According to r2SCAN+rVV10 shifted to the HSE06 gap, C₁₄H₈Cl₂N₂O [P1̄, #2] has a refractive index at 589 nm in a direction 27° from the a axis of 1.55, a refractive index at 589 nm for light polarized at 13° to b of 2.05 and a refractive index at 589 nm at 16° to the c axis of 2.22.
According to r2SCAN+rVV10 shifted to the HSE06 gap, Tl2TcBr2F4 [C2/m] has a refractive index at 589 nm at 26° to the c axis of 2.00, a refractive index for 589 nm light polarised parallel to the b-axis of 2.08 and a refractive index at 589 nm in a direction 23° from the a axis of 2.35.
At the r2SCAN+rVV10 shifted to the HSE06 gap level, BaSiTe₃ [P1̄, #2] shows a refractive index at 589 nm in a direction 23° from the a axis of 3.03, a refractive index at 589 nm at 40° to the c axis of 3.50 and a refractive index at 589 nm for light polarized at 26° to b of 3.75.
At the r2SCAN+U shifted to the HSE06 gap level, Sr2Ni(PO4)2 [P21/c] shows a refractive index for 589 nm light polarised parallel to the b-axis of 1.66, a refractive index at 589 nm in a direction 40° from the a axis of 1.66 and a refractive index at 589 nm at 47° to the c axis of 1.67.
According to r2SCAN shifted to the HSE06 gap, SrAs₂O₆ [P6₃/mcm, #193] has an ordinary refractive index at 589 nm of 1.82 and a RI at 589 nm (along c) of 1.78.
At the r2SCAN+rVV10 shifted to the HSE06 gap level, C₈H₁₂FNO₄S [P1̄, #2] shows a refractive index at 589 nm for light polarized at 39° to b of 1.55, a refractive index at 589 nm at 47° to the c axis of 1.67 and a refractive index at 589 nm in a direction 24° from the a axis of 1.78.
At the r2SCAN+rVV10 shifted to the HSE06 gap level, KAgB₂Br₈ [R3̄, #148] shows an ordinary refractive index at 589 nm of 1.94 and a RI at 589 nm (along c) of 1.93.
At the r2SCAN shifted to the HSE06 gap level, Ca₂ZnAsP [P2₁/m, #11] shows a refractive index at 589 nm in a direction 17° from the a axis of 3.38, a refractive index at 589 nm at 20° to the c axis of 3.56 and a refractive index for 589 nm light polarised parallel to the b-axis of 3.81.
At the r2SCAN+rVV10 shifted to the HSE06 gap level, CH₈GaN [C2/c, #15] shows a refractive index at 589 nm at 5° to the c axis of 1.61, a refractive index for 589 nm light polarised parallel to the b-axis of 1.64 and a refractive index (589 nm, nearly ⊥ bc plane) of 1.67.
At the r2SCAN shifted to the HSE06 gap level, NaBi₃O₄Cl₂ [Amm2, #38] shows a refractive index na at 589 nm of 2.26, a refractive index for 589 nm light polarised parallel to the b-axis of 2.27 and a RI at 589 nm (along c) of 2.13.
At the r2SCAN shifted to the HSE06 gap level, Ag₄O₂N₂S [Pna2₁, #33] shows a refractive index na at 589 nm of 2.58, a refractive index for 589 nm light polarised parallel to the b-axis of 2.40 and a RI at 589 nm (along c) of 2.43.
At the r2SCAN+rVV10 shifted to the HSE06 gap level, LiY₄BiS₈ [R3m, #160] shows an ordinary refractive index at 589 nm of 2.53 and a RI at 589 nm (along c) of 2.56.
At the r2SCAN+rVV10 shifted to the HSE06 gap level, YInI₆ [C2, #5] shows a refractive index at 589 nm for light polarized nearly perpendicular to the ab plane of 2.31, a refractive index at 589 nm in a direction 4° from the a axis of 2.40 and a refractive index for 589 nm light polarised parallel to the b-axis of 2.41.
According to r2SCAN shifted to the HSE06 gap with spin–orbit coupling, Cs₆UO₆ [R3̄, #148] has an ordinary refractive index at 589 nm of 1.91 and a RI at 589 nm (along c) of 1.89.
According to r2SCAN+rVV10 shifted to the HSE06 gap, C13H19NO3 [P21] has a refractive index for 589 nm light polarised parallel to the b-axis of 1.63, a refractive index at 589 nm in a direction 19° from the a axis of 1.70 and a refractive index at 589 nm at 21° to the c axis of 1.80.
According to r2SCAN+rVV10 shifted to the HSE06 gap, LiICl₆ [C2/m, #12] has a refractive index for 589 nm light polarised parallel to the b-axis of 2.53, a refractive index (589 nm, nearly ⊥ bc plane) of 2.56 and a refractive index at 589 nm at 3° to the c axis of 2.60.